Computed values

β-silicon nitride (P6<sub>3</sub>/m, #176), Ge<sub>Si</sub>, neutral charge state, defect density 1×10²⁰ cm⁻³ / r2SCAN + T-matrix and Boltzmann transport (remark: this method missed its lab check; this method makes the pure crystal's conductivity far too high) / κ<sub>L</sub> (⊥ c, 300 K) 83.7 W/mK / κ<sub>L</sub> ∥ c at 300 K 155 W/mK
zinc-blende GaAs (F-43m), Sb on Ga's site, charge +2, no free-carrier scattering, 1e20 defects/cm³ / HSE06 (partly with r2SCAN force constants) + T-matrix and Boltzmann transport (remark: the same calculation in r2SCAN missed its lab check on dopants that give free carriers; the change in the bonds probably reaches beyond the atoms calculated; from a small supercell, whose images affect the defect strongly) / lattice thermal conductivity at 300 K with defect scattering from the mass difference only 37.7 W/mK
diamond (carbon), Ga<sub>C</sub>, charge state -1, free-carrier scattering neglected / PBEsol (partly with r2SCAN force constants) + T-matrix and Boltzmann transport (remark: the same calculation in r2SCAN missed its lab check on dopants that give free carriers; rough, as it's largely extrapolated to long waves) / lattice thermal conductivity at 300 K for a defect concentration of 1 × 10²¹ cm⁻³ 170 W/mK
B4 zinc oxide, H<sub>i</sub>, charge state +1, free-carrier scattering neglected, defect concentration 1 × 10²⁰ cm⁻³, directionally averaged / PBEsol (partly with r2SCAN force constants) + T-matrix and Boltzmann transport (remark: the same calculation in r2SCAN missed its lab check on dopants that give free carriers; the defect's scattering is probably a little low; rough, as an atom is too loosely held to be harmonic) / phonon thermal conductivity at 300 K with mean free paths limited to 20 nm by boundary scattering 8.41 W/mK / phonon thermal conductivity at 300 K with mean free paths limited to 100 nm by boundary scattering 14.2 W/mK / phonon thermal conductivity at 300 K with mean free paths limited to 1000 nm by boundary scattering 20.5 W/mK